{"formula": "manganese rhodium bismuth antimonide (Mn4Rh4Bi3Sb)", "sg": "P-43m", "xc": "DFT (PBEsol)", "alloy formation enthalpy from the F-43m parent compounds MnRhSb and MnRhBi [meV atom⁻¹]": 1.837, "VRH Poisson's ratio": 0.384, "isotropic aggregate VP [km/s]": 3.928, "polycrystalline shear wave velocity [km/s]": 1.706, "elastic-constant Debye temperature TD [K]": 214.3}
{"formula": "manganese rhodium bismuth antimonide (Mn2Rh2BiSb)", "sg": "P-4m2", "xc": "mBEEF", "remark": "doubtful: it includes the strain energy of another functional's geometry", "alloy formation enthalpy from the F-43m parent compounds MnRhSb and MnRhBi [meV atom⁻¹]": 1.967}